First-principles data

vdW-DF-cx run on Cd7SnS2Se6 in Cm, neutral vacancy on the selenium sublattice (site 6 of 6), 32-atom simulation cell finished: calculated gap between filled and empty levels = 0.000 eV
PBEsol run on ZrIrGa5 in P4/mmm, vanadium atom occupying a zirconium lattice site, sublattice concentration 1/4 finished: density of states within about 0.4 eV of the Fermi level = 0.454 states/eV per atom, spin polarisation near the Fermi level = 14.67 %, net spin moment of the cell = 1.829 μB, largest spin moment on one atom = 1.669 μB
PBEsol run on HfZrNi2Au in Cmmm finished: volume = 15.7 Å³ per atom
r2SCAN run on Zr6FeSn2 in P-62m, neutral Sn interstitial, 27-atom cell, from the pure elements finished: formation energy = 1.97 eV
r2SCAN+SOC run on WMo2Ru3 in P-6m2 finished: formation energy = 0.11 eV per atom
HISS run on NaCdAs(001) surface in Pnma, 8.0 Å thick layer finished: calculated smallest direct gap = 0.857 eV
PBEsol run on Hg3TeSe2 in Pm finished: formation energy = -0.15 eV per atom
PBEsol run on MnGaGe in I4/mmm, (001) surface, 5.7 Å film finished: surface energy = 1.31 J/m²